Calculated properties

Formula	Symmetry	Case	Theory	Remark	Result
HfZr3Zn8	P3m1	-	DFT (r2SCAN)	-	DOS near E_F (about ±0.4 eV) 0.897 states/eV per atom
SnPt4S7Se3	P3m1	under 6 GPa pressure	HSE06+D3(BJ)	-	DOS near E_F (about ±0.4 eV) 0.070 states/eV per atom
PuGa	I4/mmm	-	PBEsol+D3(BJ)-ATM	doubtful: it relaxed to a cell whose proportions differ from the given one's by over 8%	DOS near E_F (about ±0.4 eV) 1.859 states/eV per atom; spin polarization near E_F 59.79 %; maximum spin magnetic moment on a single atom 4.630 μB
Cu2HgSnSSe3	Aem2	-	DFT-PBEsol	-	DOS near E_F (about ±0.4 eV) 0.178 states/eV per atom; energy relative to the Cm ordering 27.40 meV atom⁻¹
Pt5Pd7	Cm	-	DFT (r2SCAN)	-	DOS near E_F (about ±0.4 eV) 1.544 states/eV per atom
orthorhombic Cr2B	-	+3.6% isotropic strain within the (001) plane	hybrid DFT (HSE06)	-	DOS near E_F (about ±0.4 eV) 0.498 states/eV per atom; E_strain 48.93 meV atom⁻¹; average in-plane normal stress (+ tensile, − compressive) 22.57 GPa
CrSbS2	C2/m	-	DFT (LDA)	-	DOS near E_F (about ±0.4 eV) 0.272 states/eV per atom; maximum spin magnetic moment on a single atom 3.101 μB
LaIn2	Cmmm	-	DFT-PBEsol	doubtful	DOS near E_F (about ±0.4 eV) 0.597 states/eV per atom
CaRuCuSi2	F222	F222 order	vdW-DF2	-	DOS near E_F (about ±0.4 eV) 0.469 states/eV per atom
SrCoPdO6	P-31m	uniaxial [0001] strain of +1%	DFT (r2SCAN)	doubtful: a missing or small moment may come from starting with too little spin, or none	DOS near E_F (about ±0.4 eV) 0.622 states/eV per atom; spin polarization near E_F -29.85 %
TaNb5C3Se6	Cm	-	DFT (r2SCAN)	-	DOS near E_F (about ±0.4 eV) 0.238 states/eV per atom
CaPdGa	P21/c	-	rev-vdW-DF2	-	DOS near E_F (about ±0.4 eV) 0.419 states/eV per atom
TaWS2Te2	P3m1	-3.6% biaxial strain in (0001), no Poisson relaxation	HSE06+D3(BJ)	doubtful: the average over energy may be far from the value at the Fermi level itself, and can even change the other way	DOS near E_F (about ±0.4 eV) 0.405 states/eV per atom
Ga3B4N6As	R3m	-	DFT-PBEsol	-	DOS near E_F (about ±0.4 eV) 0.046 states/eV per atom
Ti3TaSe8	P-3m1	-	rev-vdW-DF2	-	DOS near E_F (about ±0.4 eV) 0.429 states/eV per atom
Hf8Co4As3P	Cm	-	hybrid DFT (HSE06)	-	DOS near E_F (about ±0.4 eV) 0.467 states/eV per atom
RuWMoO8	Cm	+1.5% isotropic strain within the (100) plane	DFT (r2SCAN)	-	DOS near E_F (about ±0.4 eV) 0.215 states/eV per atom
Ag6BiSbO8	R3	on the lattice of Ag6BiAsO8	revTPSS	-	DOS near E_F (about ±0.4 eV) 0.334 states/eV per atom
Nb3Ru6AlAg2	Immm	-	rev-vdW-DF2	doubtful: the average over energy may be far from the value at the Fermi level itself, and can even change the other way	DOS near E_F (about ±0.4 eV) 0.848 states/eV per atom
TiPt3S3Se5	P3m1	-	HSE06+D3(BJ)	-	DOS near E_F (about ±0.4 eV) 0.118 states/eV per atom
W2Pd2AgAu	Imma	-	DFT (r2SCAN)	-	DOS near E_F (about ±0.4 eV) 0.427 states/eV per atom
InSb4Te7	P-3m1	-1.6% isotropic strain within the (0001) plane	r2SCAN+D3(BJ)	-	DOS near E_F (about ±0.4 eV) 0.221 states/eV per atom; E_strain 3.586 meV atom⁻¹; average in-plane normal stress (+ tensile, − compressive) -1.204 GPa
ZrRuSi	Pnma	uniaxial [001] strain of +1.2%	DFT-PBEsol	-	DOS near E_F (about ±0.4 eV) 0.563 states/eV per atom; E_strain 0.837 meV atom⁻¹; uniaxial stress (tension positive) 1.389 GPa
Al6N3As2P	Cm	-	DFT-PBEsol	-	DOS near E_F (about ±0.4 eV) 0.079 states/eV per atom